{"compound": "GeSiTi2", "space_group": "Pmmm", "system": "Sb substituting for Ge (Sb_Ge), 25% Sb-doped", "method": "PBEsol", "D(E) averaged from about 0.4 eV below to about 0.4 eV above EF [states/eV per atom]": 0.662}
{"compound": "C3TaW2", "space_group": "P-6m2", "method": "PBE", "D(E) averaged from about 0.4 eV below to about 0.4 eV above EF [states/eV per atom]": 0.369}
{"compound": "S3Se2Ta2Te3W2", "space_group": "P3m1", "system": "Bi substituting for Ta (Bi_Ta) (6-fold site), 12.5% Bi-doped", "method": "rVV10", "remark": "doubtful: the cells may differ in a second way, such as a distortion that only some of them made, so their differences needn't come from the stated change", "D(E) averaged from about 0.4 eV below to about 0.4 eV above EF [states/eV per atom]": 0.440}
{"compound": "GaLi2PTe", "space_group": "P4/mmm", "system": "Si substituting for Ga (Si_Ga), 12.5% Si-doped", "method": "PBE", "remark": "doubtful", "D(E) averaged from about 0.4 eV below to about 0.4 eV above EF [states/eV per atom]": 0.280}
{"compound": "AlAsCa", "space_group": "P3m1", "system": "neutral vacancy on the As sublattice (V_As), 27-atom simulation cell", "method": "PBEsol", "D(E) averaged from about 0.4 eV below to about 0.4 eV above EF [states/eV per atom]": 0.235}
{"compound": "Pt6SSe5Te6", "space_group": "P31m", "method": "r2SCAN+D3(BJ)", "remark": "doubtful", "D(E) averaged from about 0.4 eV below to about 0.4 eV above EF [states/eV per atom]": 0.323}
{"compound": "HfSi4Ti3", "space_group": "Pm", "system": "Ge substituting for Si (Ge_Si) (site 4 of 4), 6.25% Ge-doped", "method": "rev-vdW-DF2", "D(E) averaged from about 0.4 eV below to about 0.4 eV above EF [states/eV per atom]": 0.399}
{"compound": "S4TaW", "space_group": "P-6m2", "system": "vanadium substituting for Ta, 1 in every 4 substituted", "method": "PBE", "D(E) averaged from about 0.4 eV below to about 0.4 eV above EF [states/eV per atom]": 0.302, "spin polarization ratio near the Fermi energy [%]": -7.14, "total magnetic moment per cell [μB]": 1.608, "largest local magnetic moment (spin contribution) [μB]": 1.181}
{"compound": "La2Mg17", "space_group": "P63/mmc", "system": "neutral Mg antisite on the La site (Mg_La) (18-fold site), 38-atom simulation cell", "method": "LAK", "D(E) averaged from about 0.4 eV below to about 0.4 eV above EF [states/eV per atom]": 0.385}
{"compound": "C2NbTa", "space_group": "P-3m1", "method": "PBEsol", "D(E) averaged from about 0.4 eV below to about 0.4 eV above EF [states/eV per atom]": 0.220}
{"compound": "Pt", "space_group": "Fm-3m", "method": "r2SCAN+rVV10", "remark": "doubtful: the average over energy may be far from the value at the Fermi level itself, and can even change the other way", "D(E) averaged from about 0.4 eV below to about 0.4 eV above EF [states/eV per atom]": 1.437}
{"compound": "GeIrPd", "space_group": "P4/nmm", "system": "Ga substituting for Ge (Ga_Ge), 1 in every 8 substituted", "method": "r2SCAN", "D(E) averaged from about 0.4 eV below to about 0.4 eV above EF [states/eV per atom]": 0.640}
{"compound": "GePd3Pt3Si2", "space_group": "Amm2", "system": "Cd substituting for Pd (Cd_Pd) (11-fold site), 16.7% Cd-doped", "method": "r2SCAN", "D(E) averaged from about 0.4 eV below to about 0.4 eV above EF [states/eV per atom]": 0.193}
{"compound": "Si4GeC3", "space_group": "P-43m", "system": "H substituting for C, 1 in 12", "method": "SCAN", "D(E) averaged from about 0.4 eV below to about 0.4 eV above EF [states/eV per atom]": 0.061}
{"compound": "diamond cubic Sn", "method": "PW91", "D(E) averaged from about 0.4 eV below to about 0.4 eV above EF [states/eV per atom]": 0.111}
{"compound": "LaY", "space_group": "R3m", "system": "neutral La vacancy (site 1 of 3), 24-atom cell", "method": "r2SCAN", "D(E) averaged from about 0.4 eV below to about 0.4 eV above EF [states/eV per atom]": 1.522}